Computed values

Formula, Symmetry, Case, Method, Remark, Isotropic ⁵⁷Fe hyperfine coupling constant A_iso [MHz], Anisotropic ⁵⁷Fe hyperfine coupling constant b (A∥ = a + 2b) [MHz]
BN, F-43m, "Fe on B's site, charge -1, spin 2, about D2d symmetry, nucleus: Fe with 4 N at 1.84 Å, part of the defect and with the most spin", PBEsol on HSE06 geometries, "transition-metal guests' couplings missed their lab check; not a gapped ground state in this method; the orbital term is left out, and may be large", -8.78, 1.35
wurtzite gallium mononitride, "P63mc, hexagonal", "complex formed by the lithium interstitial and a substitutional iron impurity at the gallium site, charge 0, spin 2, about Cs symmetry, nucleus: Fe with 4 N at 1.97 to 2.15 Å and 1 Li at 2.33 Å, part of the defect and with the most spin", PBEsol on HSE06 geometries, "transition-metal guests' couplings missed their lab check; the orbital term is left out, and may be large", -8.40, 5.08
3C-SiC, F-43m, "Fe on Si's site, 3C polytype, charge +1, spin 1/2, about D2d symmetry, nucleus: Fe with 4 C at 1.89 to 1.90 Å, part of the defect and with the most spin", HSE06, "transition-metal guests' couplings missed their lab check; the ground state is unsure; may be spin-contaminated; the orbital term is left out, and may be large", -6.11, 21.4
c-elemental silicon, -, "complex formed by the iron interstitial and gold at a substitutional site, charge -1, spin 2, about Cs symmetry, nucleus: Fe with 9 Si at 2.41 to 2.88 Å and 1 Au at 2.53 Å, part of the defect and with the most spin", PBEsol on HSE06 geometries, "transition-metal guests' couplings missed their lab check; the ground state is unsure; another electronic state than HSE06's; not a gapped ground state in this method; the orbital term is left out, and may be large", 1.03, -0.09